Crystal, Theory, Remark, log10(kd/s⁻¹) for desorption at 200 °C, log10(kd/s⁻¹) for desorption at 300 °C, log10(kd/s⁻¹) for desorption at 400 °C
SiCl3OH adsorbed on the Si-terminated Mo5Si3(110) surface, detailed balance with unit sticking on optB88-vdW//rev-vdW-DF2, the same calculation in rev-vdW-DF2 missed its lab check on binding energies, 11.0, 12.0, 12.6